Calculated properties

r²SCAN predicts that the bcc W(110) / C11b WSi2(110) junction (stacking from bottom to top, 10:4 coincidence cell, strain ≤ 0.5%, close-packed rows rotated by 5° from one crystal to the next) (remark: an idealized interface) has an interlayer distance, lower W to upper WSi$_{2}$ of 2.31 angstrom, a shortest cross-interface W-Si distance, bottom W to top WSi$_{2}$ of 2.59 angstrom and a shortest W-W distance (between the lower W and the upper WSi2) of 2.73 Å. scalar-relativistic r2SCAN predicts that a neutral Nb atom interacting with a neutral I atom in vacuum (Nb → I (at rest), vs. E$_{lab}$, classical scattering on the repulsive part of V(r), lowest state found) (remark: not checked against measurements) has a cross-section for nuclear stopping at an energy of 173 eV of 484 eV Å², a cross-section for nuclear stopping at an energy of 520 eV of 902 eV Å², a cross-section for nuclear stopping at an energy of 1732 eV of 1620 eV Å² and a cross-section for nuclear stopping at an energy of 5196 eV of 2620 eV Å². r2SCAN-D4//ωB97X-D3(BJ) gives gaseous PH2(NH2) (name: aminophosphine) (remark: not checked against measurements) a vertical IE of 9.65 eV and an adiabatic ionization energy (AIE) of 8.30 eV. r²SCAN predicts that Cr on In's site in bixbyite In2O3 in Ia-3 (on the In site with 6 O neighbours at a mean 2.19 Å, net spin 2 μB at charge +1 and 3 μB at charge 0, in a metastable form at charge 0) (remark: such barriers missed their lab check, and real ones can be far lower) has a classical electron capture barrier at charge +1 from the configuration coordinate diagram of 0.05 eV. r2SCAN+rVV10 predicts that one HCl molecule in Si$_{4}$O$_{5}$N$_{2}$ glass (saddle-point configuration at one model cell's migration bottleneck, inside a ring containing 8 Si, 4 N and 4 O, centre 1.86 Å from the nearest atom of the guest-free glass, minimum guest–host distance 2.03 Å (H–O)) (remark: a learned potential made the glass; for the intact gas, which may also react with the glass) has a maximum guest harmonic frequency in the frozen-host approximation of 2840 cm-1, an ω$_{harm}$ of the guest (2nd highest mode, fixed host) of 840 cm-1, a 3rd highest guest harmonic frequency in the frozen-host approximation of 480 cm-1, a 4th highest guest harmonic frequency in the frozen-host approximation of 300 cm-1 and a 5th highest guest harmonic frequency in the frozen-host approximation of 270 cm-1. r2SCAN+rVV10 gives dysprosium-doped HfO$_{2}$, monoclinic P21/c polymorph, 12.5% cation-site substitution, 3.12% of O sites vacant as compensation (unstressed, disorder represented by a single Hf$_{28}$Dy$_{4}$O$_{62}$ quasirandom cell) a mean static dielectric constant at fixed strain of 17.2, a lowest principal static dielectric constant at constant strain of 14.8, an intermediate principal static κ at fixed strain of 17.6 and a largest principal static dielectric constant at fixed strain of 19.1. RPBE//rev-vdW-DF2 gives CH$_{3}$N(CH)CH* → CH$_{3}$NCH* + CH* on Ir(111) an activation energy from the adsorbed reactant of 1.11 eV. r²SCAN gives Mo incorporated on the Zr sublattice in baddeleyite (ZrO$_{2}$) (net magnetization 1 μB (q = +1), 2 μB (q = 0)) (remark: such barriers missed their lab check, and real ones can be far lower) a nonradiative electron capture barrier in the Marcus approximation, charge state +1 before capture of 0.36 eV. transition-state theory on rev-vdW-DF2//r2SCAN+rVV10 predicts that the reaction TiCl4 → TiCl3* + Cl* at a full inhibitor layer of acetic acid (bound by AcOH → C2H3O2* + ½ H2; 7.6 per nm²), less one molecule per cell, on Ru (0001), bare (1.57 nm² supercell, gas pressure 10 Pa) (remark: not checked against measurements; from a constrained structure, not a true saddle; includes a rearrangement of the surface; the top may be a constrained point on the way into the layer; with estimated vibrations) has a log10(k/s⁻¹) from the adsorbed state at 250 °C of 3.9. r2SCAN+rVV10 predicts that a freestanding (100)-oriented monoclinic HfO$_{2}$ (P21/c) thin film with a thickness of 6 cation layers (each surface carrying 2 added HCl per 27 Å²) (remark: not checked against measurements) has a surface energy σ (mean of both faces, relative to the crystal and free HCl at 0 K) of -0.2 J/m2, a formation energy relative to monoclinic P21/c bulk and gas-phase HCl at 0 K of -43.7 meV per cation and a [E(slab + n HCl) − E(bare slab) − n E(HCl)]/n of -2.000 eV. r²SCAN predicts that an O atom (bonded to 1 In and 3 Zn; to 1 In, 1 Ga and 2 Zn without the defect; 1.92 Å from the defect) at an O vacancy holding two H (charge +2; as one H on metal and a hydroxyl; the missing O was bonded to 1 In and 3 Zn; nearest metals Zn at 1.7 Å, Zn at 2.2 Å, Zn at 2.2 Å, In at 2.5 Å and Zn at 3.0 Å) in amorphous In-Ga-Zn-O (In:Ga:Zn = 2:1:3) (remark: not checked against measurements; a learned potential made the glass; without the cell's charged background, about 0.2 eV higher per unit of positive charge; with the core hole its sign may differ) has an initial-state ΔBE(O 1s) vs. the O mean in the defect-free film of 0.37 eV and a change in the atom's initial-state O 1s binding energy on introducing the defect of 0.90 eV. RPBE on r2SCAN geometries gives Ir-for-Ni substitution in amorphous Ni$_{55}$W$_{45}$ (average over sites) (remark: not checked against measurements; a learned potential made the glass; sites were chosen for an easy hop of the host's atom) a vacancy binding energy, E$_{b}$, with a neighbouring Ni vacancy (positive if attractive) of 0.08 eV and an E$_{m}$ into a neighbouring V_Ni of 0.86 eV. HSE06 ΔSCF on r2SCAN geometries gives a Zn atom (neighbours O at 1.93, 2.00 and 2.01 Å; H at 1.69 and 2.09 Å; nearest metal Ga at 3.11 Å; 1.69 Å from the defect) at an O vacancy holding two H (charge 0; as two H on metals; the missing O was bonded to 2 Ga and 1 Zn; nearest metals Ga at 1.8 Å, Zn at 1.9 Å, Ga at 2.2 Å, Zn at 3.2 Å and Ga at 3.2 Å) in a-Ga-Zn-O (cation ratio Ga:Zn = 1:1) (remark: not checked against measurements; a learned potential made the glass) a Zn 2p core-level binding energy shift relative to the Zn average in the defect-free film of -0.11 eV. G₀W₀@r2SCAN + r2SCAN relaxation energies gives Sb on Ga's site in zinc-blende GaP in F-43m (remark: not converged with the cell's size; not checked against measurements) a (2+/1+) CTL above the VBM of 1.04 eV, a (1+/0) CTL above the VBM of 1.43 eV and a (0/1-) CTL above the VBM of 2.27 eV. RPBE gives tantalum impurity at the CSL Σ5 (310)[001] symmetric tilt boundary in fcc rhodium (0.91 nm² per solute atom) (remark: the same calculation in r2SCAN missed its lab check) a segregation energy at the most stable site, relative to a substitutional site in bulk Rh (negative = favorable segregation) of -0.20 eV. ωB97M-V//ωB97X-D3(BJ) gives the gas-phase dissociative electron attachment e⁻ + tBuNH2 → CH3C(CH2)(CH3)NH2 + H⁻ (parent molecule: tert-butylamine) (remark: not checked against measurements) a thermochemical threshold at 0 K of 3.55 eV.